Calculated properties

With HSE06, we obtain for Sr2MgCl6 (P-3, #147) a calculated lowest direct bandgap of 6.51 eV. With HSE06, we obtain for CaAgSF (Pcca, #54) a calculated lowest direct bandgap of 3.27 eV. With r2SCANh, we obtain for CuMg2AlSe4 (I-42m) a calculated lowest direct bandgap of 2.69 eV, a calculated E_gap with SO coupling of 2.66 eV, a theoretical density of 3.96 g/cm3 and an energy relative to competing phases of 17 meV per atom. Calculations on PtTi2O6 (P-31m, #162) with HSE06 yield a calculated lowest direct bandgap of 2.43 eV and a calculated E_gap with SO coupling of 1.78 eV. Calculations on Al4Ge3O12 (I222, #23) with HSE06 yield a calculated lowest direct bandgap of 5.26 eV. Calculations on ordered Mg0.5Zn0.5Te (R3m, #160) with HSE06 yield a calculated lowest direct bandgap of 2.34 eV and a calculated E_gap with SO coupling of 2.04 eV. Calculations on CuPO3 (I-4) with HSE06 yield a calculated lowest direct bandgap of 4.42 eV, a theoretical density of 2.09 g/cm3 and an energy relative to competing phases of 38 meV per atom. Calculations on RbGaSi2S6 (P1) with HSE06 yield a calculated lowest direct bandgap of 4.42 eV. Calculations on MgAl2HfN4 (R-3m, #166) with HSE06 yield a calculated lowest direct bandgap of 3.09 eV and a calculated E_gap with SO coupling of 2.85 eV. With HSE06, we obtain for SrSnAs2 (I4/mcm, #140) a calculated lowest direct bandgap of 1.04 eV. Calculations on ScTaO4 (I41md) with HSE06 yield a calculated lowest direct bandgap of 5.12 eV and a calculated E_gap with SO coupling of 4.78 eV. Calculations on MgZnSnIrSbO8 (P2, #3) with HSE06 yield a calculated lowest direct bandgap of 2.46 eV, a theoretical density of 6.99 g/cm3 and an energy relative to competing phases of 55 meV per atom.